Calculated properties

DFT (r2SCAN) run on Ta₂NbN₃ in P6₃/mmc, neutral Va_Nb defect, 48-atom supercell finished: mean radial shift ⟨Δr⟩ of the defect's first neighbours (negative if inward) = 0.021 Å, displacement d_max of the most displaced host atom = 0.164 Å